When inward transport of atomic hydrogen at the TaSi2 (10-12) facet terminated by silicon (1.0 H atoms/nm², from the lowest-energy site within 2.15 Å below the surface to the lowest-energy site at a depth of 2.15–4.3 Å) is calculated with rev-vdW-DF2 (remark: not checked against measurements; not the effective barrier, as the route passes a lower minimum that would trap the atom), the ETS − EIS without zero-point energy is 0.48 eV. We ran RPBE on r2SCAN+rVV10 geometries on one Pt atom adsorbed on 6% biaxially tensile-strained free-standing pristine monolayer 1H-MoS2 (remark: the same calculation in r2SCAN+rVV10 missed its lab check) and found that its E_bind at the most favourable binding site, free-atom reference, positive when bound is 2.56 eV and its ETS (through-sheet penetration, free atom = 0) is -0.98 eV. We ran r2SCAN ΔSCF on r2SCAN+rVV10 geometries on an F atom (in C5HF6O2; bonded to C, and to Y of the surface) of reacted hexafluoroacetylacetone (enol) (split into C5HF6O2 (on Y) and H (on O)) on fluorinated bixbyite Y2O3(111), with 3.1 bridging F per nm² (coverage 0.52 per nm²) (remark: its lab check passed, but had no case like this; other products may be lower) and found that its F 1s binding energy (referenced to the vacuum level of the adsorbate-free surface, calibrated to one measured line) is 693.30 eV. We ran PBE0-D3(BJ) on r2SCAN+rVV10 geometries on the reaction Ge-Ge + H2S → Ge-SH + H-Ge of one molecule with one Ge-Ge bond in GeSe in the amorphous state (at one representative 2.72 Å bond, attacked Ge coordinated to 2 Se and 1 Ge, leaving Ge coordinated to 2 Se and 2 Ge at 114°, 115° and 127° to that bond) (remark: the same calculation in r2SCAN+rVV10 missed its lab check on reaction energies; a learned potential made the glass; other bonds change too; includes a lasting rearrangement of the glass) and found that its energy of the product minus that of the free molecule plus the empty glass is 0.63 eV. We ran LAK on r2SCAN geometries on an O atom (neighbours Ga at 1.95 Å (which has 4 O), Zn at 2.09 Å (5 O), In at 2.20 Å (5 O), In at 2.23 Å (6 O); 2.53 Å from the defect) at an O vacancy holding one H (charge +1; as H on metal; the missing O was bonded to 1 In, 1 Ga and 1 Zn; nearest metals Ga at 1.8 Å, In at 2.1 Å, Zn at 2.3 Å, Ga at 3.1 Å and In at 3.7 Å) in amorphous phase of In-Ga-Zn-O with 3:2:1 cation stoichiometry (remark: such values missed their lab check; a learned potential made the glass) and found that its oxygen-17 quadrupolar coupling C_Q is 2.49 MHz and its quadrupolar asymmetry parameter ηQ is 0.55. We ran RPBE//r2SCAN+rVV10 on the reaction Al* + 3 F* + THF(g) → Al vacancy + AlF3(THF)(g) at a top Al atom (originally bonded to 3 F and 3 O) on fluorinated α-Al2O3(0001), with 10.2 F per nm² (in a rebuilt form of the surface, 1.37 nm² cell) (remark: not checked against measurements; the surface has many rebuilt forms, and lower ones may exist) and found that its energy change of the overall reaction per etched atom is 1.54 eV. We ran r2SCAN+rVV10//rev-vdW-DF2 on the reaction Mo((CH3)3CN)2Cl2* + Zn* → Mo((CH3)3CN)2Cl* + ZnCl* on Mo(110) precovered with 14.3 Zn per nm² (1.75 nm² of surface per periodic cell) (remark: the same calculation in rev-vdW-DF2 missed its lab check on clean surfaces' barriers; the clean surface was searched harder than the layer) and found that its transition-state energy relative to that on the clean surface, both referenced to the gas phase is 4.01 eV. When a hydrogen–vacancy defect pair (H(i)–V(F)) in alpha-CaF2 (defect charge 0, local symmetry Td) is calculated with RPBE at r2SCAN's lattice (remark: the H fills the vacancy), the average distance between the defect H atom and 4 neighboring Ca atoms is 2.336 Å.